Computed values

[optB88-vdW//rev-vdW-DF2] H-transfer step from adsorbed Rh(CH2CHCH2)3 to the Rh(100) surface, Rh(CH2CHCH2)3* → Rh(CH2CHCH2)2(CH2CHCH)* + H* (remark: the same calculation in rev-vdW-DF2 missed its lab check; a bond is so stretched that an adsorbate may be little more than its pieces; it probably has a faster way to split): activation barrier from the adsorbed reactant = 0.27 eV